formula & symmetry & functional & remark & bulk modulus B [GPa] \\
\hline
Ti4IrPd & P4/mmm & PET-OMat-S (machine-learned potential) & - & 152 \\
Cd$_{7}$S$_{3}$SeTe$_{3}$ & #160 & Stillinger-Weber (force field) & - & 49 \\
BaRhCoP$_{2}$ & #119 & PET-OMat-S (machine-learned potential) & - & 73 \\
TiSi$_{3}$O$_{8}$ & #47 & PET-OMAD-S (machine-learned potential) & - & 268 \\
NiPdIn$_{4}$ & #123 & PBEsol & - & 93 \\
Ti$_{2}$NbAl$_{5}$ & #47 & MACE-MPA-0 (machine-learned potential) & - & 135 \\
Cd$_{5}$ZnSe$_{4}$Te$_{2}$ & #156 & Stillinger-Weber (force field) & - & 50 \\
YInCu$_{2}$Te$_{4}$ & #10 & PET-OMat-S (machine-learned potential) & - & 37 \\
ScMn$_{2}$Si$_{2}$ & #139 & r²SCAN & doubtful & 130 \\
SrCu$_{2}$SiSe$_{2}$Te$_{2}$ & #5 & PET-MAD-S 1.6 (machine-learned potential) & - & 33 \\
Mn$_{3}$CoRu$_{5}$Bi$_{3}$ & #44 & MACE-MPA-0 (machine-learned potential) & - & 183 \\
BaCa$_{3}$Se$_{4}$ & #123 & PET-MAD-S 1.6 (machine-learned potential) & - & 47 \\